{"compound": "(0001)-oriented α-Al2O3 with its surface hydroxylated to 15.3 bridging OH per nm²", "system": "C atom (in C4H10AlO3; bonded to 2 H, C and Al; one of 2 alike) of the adsorbed product of the step O-AlEt2* + O3 → O-AlEt(CH2CH2-OOOH)* (earlier: AlEt3 monomer binds at O-H and loses Et as C2H6), at a coverage of 0.73/nm²", "method": "r²SCAN+rVV10", "remark": "the product may have lower forms", "bond length C-H [Å]": 1.10, "bond length C-C [Å]": 1.54, "bond length C-Al [Å]": 2.01, "height above the adsorbate-free surface's top heavy atom [Å]": 2.7}
{"compound": "amorphous SiO2 with a surface fluorine density of 4.1 nm⁻²", "system": "C atom (bonded to H, C and N; one of 2 alike) of intact adsorbed 1,3-dimethylimidazol-2-ylidene, at a coverage of 0.69/nm²", "method": "r²SCAN+rVV10", "remark": "one small patch, and a learned potential made the glass; the surface is metastable, as it has a lower form", "bond length C-H [Å]": 1.08, "bond length C-C [Å]": 1.35, "bond length C-N [Å]": 1.37, "height above the adsorbate-free surface's top heavy atom [Å]": 0.0}